Calculated properties

Compound, Space group, Functional, Remark, Electron effective mass [m₀]
monoclinic Ca4Se5Sr2Te, C2, DFT (PBEsol), doubtful, 0.37
rhombohedral Al3As3B2P2, R3m, DFT (PBEsol), doubtful, 0.27
KLaSTe, R3m, DFT (r2SCAN), -, 0.67
Na2BF5, I41/amd, r2SCAN+D3(BJ), -, 0.64
monoclinic Br2F2K2Ni, C2/m, DFT (PBEsol), doubtful, 1.93
rhombohedral AlIn4P4Sb, R3m, LAK, -, 0.11
monoclinic BaLaO6SrTa, Cm, mBEEF, doubtful, 0.98
rhombohedral Pb4S2SeTe, R3m, DFT (PBEsol), doubtful, 0.12
monoclinic As2OSe2, P2_1, HSE06+D3(BJ), -, 0.18
tetragonal InN4Sc2Y, I-4m2, DFT (PBEsol), -, 0.28
monoclinic Pb2S3TeZn2, Pm, DFT (r2SCAN), doubtful, 0.48
GaAl3PSb3, Cm, hybrid DFT (HSE06), -, 0.13
Li2PdH4, I4/mmm, EV93, -, 0.39
tetragonal F2Ga2MoO8W, P-4m2, DFT (r2SCAN), -, 1.56
monoclinic As2Bi4Se3Te, Cm, DFT (r2SCAN), doubtful: the gap is so narrow that the bands may be inverted, 0.22
orthorhombic AsB5N3P, Imm2, GFN1-xTB (tight binding), -, 0.87
Cd2Pb2SSe3, P3m1, LAK, -, 0.31
tetragonal CaHf2N4Sr, P4mm, DFT (r2SCAN), doubtful, 0.35
triclinic CuHg2InS3Te, P1, HISS+SOC, -, 0.11
trigonal Mg2Na2O7Si2, P-31m, TM, -, 0.42
rhombohedral Ni2O6TiZr, R3, DFT (r2SCAN), doubtful, 2.18
orthorhombic Ca6GeO2Si, Imm2, DFT (r2SCAN), -, 0.08
AuAlSnS4, I-4, DFT (r2SCAN), -, 0.23
MgHg2BeTe4, P-4m2, DFT (r2SCAN), -, 0.10